First-principles data

LaNaOSe in P4/nmm
functional: GGA-PBEsol
low-frequency dielectric constant: 18.2

TiWB in Cmcm
functional: TM
formation enthalpy: -0.62 eV/atom